{"compound": "amorphous InGaZnO4", "system": "Ga atom (bonded to 5 O; 2.33 Å from the defect) at interstitial H (charge -1; as a hydroxyl; nearest metals Zn at 2.3 Å, Ga at 2.3 Å, In at 2.6 Å, Ga at 2.7 Å and Ga at 3.2 Å)", "method": "r2SCAN meta-GGA", "remark": "not checked against measurements; a learned potential made the glass; it may ionize in a larger cell; metals trap two of the electrons, and in HSE06 such forms are almost never as stable as charge +1; includes a lasting rearrangement of the glass; without the cell's charged background, about 0.2 eV higher per unit of positive charge; with the core hole its sign may differ", "initial-state Ga 1s binding-energy shift (relative to its element's mean in the defect-free film) [eV]": 0.09, "initial-state Ga 1s binding-energy shift (relative to the same atom without the defect) [eV]": -0.22}